First-principles data

Calculations on SiMe2(NMe2)2 adsorbed on bare Ti(0001) (coverage 0.84 per nm², intact) with r2SCAN+rVV10 (remark: the slab's magnetism is unchecked; the slab's magnetism is probably much exaggerated; at best metastable, as a reacted form is lower in r2SCAN+rVV10) yield a work function change on adsorption of -1.48 eV and a magnitude of the adsorbate's Hirshfeld spin moment of 0.83 μB.

With r2SCAN+rVV10, we obtain for Si2H6 on a free-standing graphene monolayer (coverage 0.77 per nm², intact) a work function change on adsorption of 0.06 eV.

With r2SCAN+rVV10, we obtain for trimethylgallium (TMGa) on clean Al(111) (coverage 0.91 per nm², intact) (remark: at best metastable, as a reacted form is lower in r2SCAN+rVV10) a work function change on adsorption of 0.02 eV.

With r2SCAN+rVV10, we obtain for Al(iPr)3 adsorbed on bare Cu(111) (coverage 0.67 per nm², intact) a work function change on adsorption of -0.57 eV.

With rev-vdW-DF2, we obtain for Al(N(CH3)2)(Me-amd) adsorbed on Al-terminated θ-CuAl2(001) (Me-amd: N,N'-dimethylacetamidinate) a work function change on adsorption (one adsorbate per 1.83 nm²) of -0.54 eV and a highest harmonic wavenumber of the adsorbate of 2999 cm-1.

Calculations on C2H2 adsorbed on bare Ru(0001) (coverage 0.99 per nm², intact) with r2SCAN+rVV10 yield a work function change on adsorption of -0.42 eV.

Calculations on CHCCC* on Al-terminated Al3Ta(110) with rev-vdW-DF2 yield a work function change on adsorption (one adsorbate per 1.4 nm²) of 0.11 eV and a highest harmonic wavenumber of the adsorbate of 3019 cm-1.

Calculations on the H2 adsorbate on the Al3Sc(111) slab with mixed Al–Sc termination and a pre-existing N adlayer of 13.8 atoms/nm² (1.16 nm² cell) with rev-vdW-DF2 (remark: the surface itself rearranges; the layer rearranges into a lower form than its reference; the layer is metastable) yield a work function change on adsorption of -0.02 eV and a highest harmonic wavenumber of the adsorbate of 4257 cm-1.

Calculations on Ru(tmm)(CO)3 adsorbed on Al-terminated RuAl(100) precovered with 14.9 Al per nm² (1.61 nm² cell, tmm: trimethylenemethane) with rev-vdW-DF2 (remark: the surface itself rearranges; an adsorbed state may be short-lived; the layer is metastable) yield a work function change on adsorption of -0.03 eV and a highest harmonic wavenumber of the adsorbate of 3104 cm-1.

Calculations on the NH adsorbate on the Si/Ti-terminated Ti5Si3(0001) facet with rev-vdW-DF2 (remark: the program warned about an electronic state) yield a work function change on adsorption (one adsorbate per 1.44 nm²) of -0.22 eV and a highest harmonic wavenumber of the adsorbate of 3298 cm-1.